First-principles data

Compound	Symmetry	Theory	Result
BaMn(SO4)2	P321	r2SCAN+U	saturation magnetic polarisation Js 0.34 T
V3C	Pnma	DFT (r2SCAN)	mean ε2 over 800–2500 nm (interband only, no Drude term) 47